First-principles data

At the PBEsol level, ScAsO4 in P21/c shows a formation energy per atom of -2.28 eV/atom.
According to rVV10, Mn8Te3Se5 in Cm (remark: not the ground state; without LO-TO splitting) has a highest-frequency Γ mode without LO–TO splitting of 268 1/cm.
According to PBEsol, Nb2RuCu3 intermetallic in P6_3/mmc has a calculated bandgap of 0.00 eV.
According to HSE06+D3(BJ), C6F8O4 in P-1 (at p = 1.5 GPa) has a V/N of 11.3 Å^3/atom.